(11-20)-oriented rhombohedral InB3P2Sb2 surface (space group R3m), film 9.3 angstroms in thickness / optB86b-vdW (remark: doubtful: it includes the strain energy of another functional's geometry) / E_surf: 0.76 J m⁻²